First-principles data

| compound | symmetry | theory | result |
|---|---|---|---|
| K<sub>4</sub>CdAsP | R3m, #160 | r2SCAN meta-GGA | mass per unit volume 2.385 g/cm3; average nearest-neighbor distance ⟨d<sub>NN</sub>⟩ 2.948 Å; a 5.736 Å; c 27.47 Å; mean nearest-neighbour (NN) separation for phosphorus 2.394 Å; mean nearest-neighbour (NN) separation for arsenic 2.483 Å |
| Pt<sub>8</sub>GeSi<sub>7</sub> | Pm, #6 | DFT (PBE) | mass per unit volume 12.19 g/cm3; average nearest-neighbor distance ⟨d<sub>NN</sub>⟩ 2.441 Å; a 5.681 Å; unit-cell parameter b 3.638 Å; c 12.06 Å; β (conventional cell) 90.06 deg |
| NdYTa<sub>2</sub>O<sub>8</sub> | P2, #3 | DFT (PBEsol) | mass per unit volume 7.987 g/cm3; average nearest-neighbor distance ⟨d<sub>NN</sub>⟩ 1.987 Å; a 5.153 Å; unit-cell parameter b 5.506 Å; c 5.337 Å; β (conventional cell) 96.95 deg |
| Sc3In3Ga2BAl3N12 | P3 | r2SCAN meta-GGA | mass per unit volume 4.955 g/cm3; average nearest-neighbor distance ⟨d<sub>NN</sub>⟩ 1.906 Å; a 5.676 Å; c 10.55 Å; average nearest-neighbor distance around Ga (CN = 4) 1.980 Å; average nearest-neighbor distance around In (CN = 4) 2.142 Å |
| Al<sub>4</sub>PSb<sub>3</sub> | I-42m, #121 | DFT (PBEsol) | mass per unit volume 3.906 g/cm3; average nearest-neighbor distance ⟨d<sub>NN</sub>⟩ 2.500 Å; a 5.991 Å; c 11.94 Å; average nearest-neighbor distance around Sb (CN = 4) 2.660 Å |
| TiInO<sub>3</sub> | R3c, #161 | DFT (PBE) | mass per unit volume 5.923 g/cm3; average nearest-neighbor distance ⟨d<sub>NN</sub>⟩ 2.032 Å; a 5.452 Å; c 13.77 Å; average nearest-neighbor distance around In (CN = 6) 2.312 Å; average nearest-neighbor distance around Ti (CN = 6) 2.039 Å |
| Be<sub>2</sub>Al<sub>3</sub>GaO<sub>8</sub> | Pm, #6 | DFT (PBE) | mass per unit volume 3.245 g/cm3; average nearest-neighbor distance ⟨d<sub>NN</sub>⟩ 1.722 Å; a 7.629 Å; unit-cell parameter b 2.976 Å; c 7.641 Å; β (conventional cell) 118.9 deg |
| Y<sub>2</sub>ScGaAlN<sub>5</sub> | Cm, #8 | DFT (PBEsol) | mass per unit volume 5.517 g/cm3; average nearest-neighbor distance ⟨d<sub>NN</sub>⟩ 2.106 Å; a 10.41 Å; unit-cell parameter b 3.191 Å; c 7.938 Å; β (conventional cell) 117.2 deg |